First-principles data

Compound	Symmetry	System	Method	Remark	Substitution energy [eV]
Hg2Zn3S5	Cm	gallium-on-zinc substitution (Ga(Zn)) (site 3 of 3), 1 out of 9	PET-MAD-S 1.6 (machine-learned potential)	-	0.47
stannite Cu2CdSnS4	I-42m	Mo substituting for Sn, 1 in 5	PET-OMat-S (machine-learned potential)	-	0.66
C40 chromium disilicide	-	cadmium-on-silicon substitution (Cd(Si)), 1 out of 18	r2SCAN+rVV10	-	3.08
V3Pd4	Cmmm	silver-on-palladium substitution (Ag(Pd)) (15-fold site), 1 out of 16	PBEsol	-	0.45
monoclinic AlNbO4	C2/m	Zr substituting for Al, 1 in 6	HSE06	-	0.30
K2PbSeTe	P-1	gold-on-lead substitution (Au(Pb)), 1 out of 6	BEEF-vdW	doubtful: it includes the strain energy of another functional's geometry	0.94
MgYAl	P31m	germanium-on-aluminum substitution (Ge(Al)) (next to 3 Mg and 6 Y), 1 out of 9	PET-MAD-S 1.6 (machine-learned potential)	-	-1.27
Ca4Au5Si3	Cm	germanium-on-silicon substitution (Ge(Si)) (site 3 of 3), 1 out of 9	r2SCAN+D3(BJ)	-	-0.14